## Ga5Al3P4As4 (P1), on the lattice of In5Al3P4As4
HSE06 hybrid DFT results
calculated bandgap: 1.29 eV

## TaW2Mo2 (Fmm2, #42), +2.25% shear, axes [001] and [100]
r²SCAN+rVV10 results
D(E) averaged from about 0.2 eV below to about 0.2 eV above E_F: 0.426 states/eV per atom

## Pt4AlTlP3I3 (P3m1), -3% uniaxial strain along [0001]
GGA-PBEsol results
average strain perpendicular to the loading direction: 0.870 %

## Sn2GeSi7 (R3m, #160), under biaxial strain of -3% in the (0001) plane
rev-vdW-DF2 results
V/N: 22.6 Å^3/atom